Simulation summary

Calculations on an In atom (bonded to 5 O; to 6 O without the defect; 3.80 Å from the defect) at interstitial H (charge -1; as a hydroxyl; nearest metals Ga at 2.5 Å, Zn at 2.8 Å, In at 2.9 Å, Ga at 3.0 Å and Zn at 3.3 Å) in amorphous In-Ga-Zn-O (In:Ga:Zn = 1:1:2) with r2SCAN meta-GGA (remark: such values missed their lab check, which had only other elements; a learned potential made the glass; metals trap two of the electrons, and in HSE06 such forms are almost never as stable as charge +1; includes a lasting rearrangement of the glass) yield a quadrupole coupling C_Q of ¹¹⁵In of -243 MHz and a field-gradient asymmetry η of 0.43.
With r2SCAN meta-GGA, we obtain for an In atom (bonded to 6 O at 2.09 to 2.29 Å) (the lower in coupling of 2 such) in amorphous InGaZnO$_4$ cooled from the melt at 3 K/ps (quenched sample no. 8, free of defects) (remark: such values missed their lab check, which had only other elements; a learned potential made the glass) a quadrupole coupling C_Q of ¹¹⁵In of -241 MHz and a field-gradient asymmetry η of 0.29.
Calculations on an In atom (bonded to 6 O; 3.04 Å from the defect) at interstitial H (charge -1; as H on metal; nearest metals Zn at 1.6 Å, In at 1.8 Å, In at 3.0 Å, Ga at 3.2 Å and In at 3.2 Å) in amorphous In-Ga-Zn-O (In:Ga:Zn = 4:1:1) with r2SCAN meta-GGA (remark: such values missed their lab check, which had only other elements; a learned potential made the glass; usually not the lowest form at this charge) yield a quadrupole coupling C_Q of ¹¹⁵In of 108 MHz and a field-gradient asymmetry η of 0.35.
With LAK on r2SCAN geometries, we obtain for an In atom (bonded to 5 O at 2.09 to 2.30 Å) in amorphous In-Ga-Zn-O (In:Ga:Zn = 3:1:1) (quenched sample no. 3, free of defects) (remark: such values missed their lab check, which had only other elements; a learned potential made the glass) a quadrupole coupling C_Q of ¹¹⁵In of 127 MHz.